We ran PBE on W2MoO9 in #65 (P = 10 GPa) and found that its volume per atom is 14.5 Å³/atom.
We ran PBE on InAlAsSb in #160 (ε_biax = -2.4% in the (0001) plane) and found that its lattice parameter a is 4.291 Å, its c is 21.69 Å, its density ρ is 4.876 g/cm^3, its mean nearest-neighbor separation is 2.564 Å, its smallest first-neighbour distance of aluminum is 2.475 Å and its longest Al–neighbour distance in the first coordination sphere is 2.654 Å.
We ran LDA+U on YBa2Cu3O7 in Pmmm and found that its computed electronic band gap is 0.00 eV.
We ran MACE-MPA-0 (machine-learned potential) on IrPtNi2Si4 in #6 (uniaxial [001] strain of -1%) and found that its E_strain is 0.577 meV atom⁻¹ and its stress along the uniaxial loading direction (positive for tension) is -1.331 GPa.
When Pb2F3Cl in R3m is calculated with SevenNet-0 (machine-learned potential), the min. optical phonon freq. at Γ (imag. as negative) is 37.43 cm-1.
When CoAuAg6In4 in Cm is calculated with r2SCAN, the magnetization M is 0.13 μB/atom.
We ran PBE on TeSe2 in #96 (ε_biax = +1% in the (110) plane) and found that its strain along the (110) plane normal is -0.334 %.
We ran PET-MAD-S 1.6 (machine-learned potential) on AlInN2 in #123 and found that its volume per atom is 10.6 Å³/atom.
We ran HSE06 on CuAuRe2O8 in #82 and found that its computed minimum direct energy gap is 2.021 eV.
When SnSiO3 in #148 is calculated with PBEsol, the reciprocal of the direction-averaged inverse hole effective mass is 0.454 m_0.
We ran HSE06@PBE on Al3AsSb2 in #156 ([0001]–[1-100] shear strain: +3%) and found that its computed electronic band gap is 1.02 eV.
We ran PW91 on an atomically thin sheet of NbMoS4 (uniaxial strain εyy = +1.5%, y in-plane and ⊥ shortest lattice vector) and found that its work function Φ is 6.05 eV.